DFT results

Calculations on Al1 Ba1 Ca1 in I4mm with DFT (r2SCAN) yield a slope of ln(magnetic moment) vs. ln(volume) of 0.84 and a B of 19.6 GPa. With DFT (r2SCAN), we obtain for Co4 Sc1 Ti1 in F-43m a slope of ln(magnetic moment) vs. ln(volume) of 1.56 and a B of 155 GPa. Calculations on Co1 Cu2 Ni1 in R3m with DFT (r2SCAN) yield a slope of ln(magnetic moment) vs. ln(volume) of 0.64 and a B of 184 GPa. Calculations on HfCoNiSi2 in I-4m2 with DFT (r2SCAN) yield a slope of ln(magnetic moment) vs. ln(volume) of 1.72 and a B of 187 GPa.